{"compound": "HfZrTaN3", "space_group": "C2", "method": "PBEsol", "lattice constant a [Å]": 5.467, "lattice constant b [Å]": 9.505, "lattice constant c [Å]": 3.162, "density [g/cm³]": 12.20, "mean distance to the nearest neighbour [Å]": 2.214, "mean distance from Ta to its 6 nearest neighbours [Å]": 2.230}
{"compound": "NbWReS6", "system": "freestanding sheet", "method": "PBE", "lattice constant a [Å]": 3.207, "lattice constant b [Å]": 16.65, "height between the outermost atoms [Å]": 3.208}
{"compound": "ordered Ga1.5Al0.5O3", "space_group": "R3", "system": "N replacing O (site 1 of 2), 8.33% N", "method": "PBE", "lattice constant a [Å]": 5.027, "lattice constant c [Å]": 13.55, "mean distance from the doped site to its 4 nearest neighbours [Å]": 2.046, "change in volume per atom [%]": 1.133}
{"compound": "Nb4WCN4", "space_group": "P3m1", "system": "F replacing C, 1 in 4", "method": "r2SCAN", "lattice constant a [Å]": 2.949, "lattice constant c [Å]": 14.44, "mean distance from the doped site to its 6 nearest neighbours [Å]": 2.303, "change in volume per atom [%]": 0.328}
{"compound": "GaAl3As3Bi", "space_group": "R3m", "method": "r2SCAN", "lattice constant a [Å]": 4.128, "lattice constant c [Å]": 40.59}
{"compound": "Zn6S5Se", "space_group": "Cm", "method": "PBE", "lattice constant a [Å]": 20.18, "lattice constant b [Å]": 3.883, "lattice constant c [Å]": 6.727}
{"compound": "Ca3Ga8", "space_group": "C2/m", "system": "Pb substituting for Ga (site 2 of 4), 1 in 24", "method": "PBEsol", "lattice constant a [Å]": 6.050, "lattice constant b [Å]": 25.52, "lattice constant c [Å]": 4.252, "mean distance from the doped site to its 3 nearest neighbours [Å]": 2.650, "change in volume per atom [%]": 2.370}
{"compound": "Mg4ZnO5", "space_group": "Immm", "method": "PBEsol", "lattice constant a [Å]": 2.990, "lattice constant b [Å]": 4.223, "lattice constant c [Å]": 14.93, "density [g/cm³]": 4.274, "mean distance to the nearest neighbour [Å]": 2.104, "shortest distance between two atoms [Å]": 2.096}
{"compound": "rock-salt TiC", "method": "r2SCAN", "lattice constant a [Å]": 4.333, "density [g/cm³]": 4.889, "mean distance to the nearest neighbour [Å]": 2.166, "shortest distance between two atoms [Å]": 2.166, "expt.": "a = 4.32 Å, density 4.938 g/cm³ (cubic)"}
{"compound": "GaAlO3", "space_group": "R-3", "system": "Zn replacing Al, 7.14% Zn", "method": "PBE", "lattice constant a [Å]": 4.944, "lattice constant c [Å]": 13.42, "mean distance from the doped site to its 6 nearest neighbours [Å]": 2.063, "change in volume per atom [%]": 0.771}
{"compound": "WO3", "space_group": "P21/c", "method": "PBEsol", "remark": "doubtful", "lattice constant a [Å]": 5.363, "lattice constant b [Å]": 5.313}
{"compound": "GaAlP2", "space_group": "P1", "system": "Ge substituting for Ga (site 1 of 4), 1 in 8", "method": "LDA", "lattice constant a [Å]": 3.868, "lattice constant b [Å]": 8.509, "lattice constant c [Å]": 10.13, "mean distance from the doped site to its 4 nearest neighbours [Å]": 2.364, "change in volume per atom [%]": 0.061}
{"compound": "NbNiSi", "space_group": "F-43m", "method": "PBE", "lattice constant a [Å]": 5.668, "density [g/cm³]": 6.553, "mean distance to the nearest neighbour [Å]": 2.454, "shortest distance between two atoms [Å]": 2.454}
{"compound": "MoReSe4", "space_group": "Pmma", "method": "PBE+D3(BJ)", "lattice constant a [Å]": 12.77, "lattice constant b [Å]": 3.218, "lattice constant c [Å]": 5.665, "density [g/cm³]": 8.532, "mean distance to the nearest neighbour [Å]": 2.513, "mean spacing of the layers [Å]": 6.385}
{"compound": "MgCdSSe", "space_group": "P3m1", "system": "Al substituting for Mg, 1 in 9", "method": "PBEsol", "lattice constant a [Å]": 4.178, "lattice constant c [Å]": 6.758, "mean distance from the doped site to its 4 nearest neighbours [Å]": 2.393, "change in volume per atom [%]": 0.450}
{"compound": "LaTiSi2", "space_group": "Pmn21", "method": "PBEsol", "lattice constant a [Å]": 3.725, "lattice constant b [Å]": 7.710, "lattice constant c [Å]": 5.343, "density [g/cm³]": 5.258, "mean distance to the nearest neighbour [Å]": 2.612, "shortest distance between two atoms [Å]": 2.448}
{"compound": "α-Ge3N4", "system": "C replacing N (site 3 of 4), 1 in 16", "method": "r2SCAN", "lattice constant a [Å]": 8.270, "lattice constant c [Å]": 5.969, "mean distance from the doped site to its 3 nearest neighbours [Å]": 1.897, "change in volume per atom [%]": 1.055}
{"compound": "WSSe", "system": "Sb replacing S in a sheet, 1 in 12", "method": "PBE", "lattice constant a [Å]": 3.260, "height between the outermost atoms [Å]": 3.802, "mean distance from the doped site to its 3 nearest neighbours [Å]": 2.806, "change in area per atom [%]": 0.430}
{"compound": "La3YO6", "space_group": "P3m1", "method": "LDA", "lattice constant a [Å]": 3.823, "lattice constant c [Å]": 11.77}
{"compound": "TiFe", "space_group": "R-3m", "method": "PBEsol", "lattice constant a [Å]": 4.120, "lattice constant c [Å]": 5.049, "density [g/cm³]": 6.960, "mean distance to the nearest neighbour [Å]": 2.523, "mean distance from Ti to its 8 nearest neighbours [Å]": 2.524, "expt.": "TiFe (Pm-3m): density 6.5 g/cm³ (298 K, as-cast)"}
{"compound": "akimotoite (MgSiO3)", "space_group": "R-3", "method": "PBE", "lattice constant a [Å]": 4.784, "lattice constant c [Å]": 13.73, "density [g/cm³]": 3.675, "mean distance to the nearest neighbour [Å]": 1.830, "shortest distance between two atoms [Å]": 1.785, "expt.": "a = 4.728, c = 13.559 Å (ilmenite type), density 3.81 g/cm³ (ilmenite type, from unit cell)"}
{"compound": "Pd3B", "space_group": "Pnma", "system": "C substituting for B, 12.5% C", "method": "PBEsol", "lattice constant a [Å]": 5.437, "lattice constant b [Å]": 7.558, "lattice constant c [Å]": 4.831, "mean distance from the doped site to its 6 nearest neighbours [Å]": 2.128, "change in volume per atom [%]": -0.029}
{"compound": "MoN", "space_group": "P63/mmc", "system": "Bi substituting for Mo (site 2 of 2), 1 in 16", "method": "PBE", "lattice constant a [Å]": 2.886, "lattice constant c [Å]": 11.63, "mean distance from the doped site to its 6 nearest neighbours [Å]": 2.437, "change in volume per atom [%]": 3.822}
{"compound": "InGa2N3", "space_group": "Cm", "method": "PBE", "lattice constant a [Å]": 12.28, "lattice constant b [Å]": 3.329, "lattice constant c [Å]": 7.985, "density [g/cm³]": 6.248, "mean distance to the nearest neighbour [Å]": 1.999, "β of the conventional cell [°]": 105.1}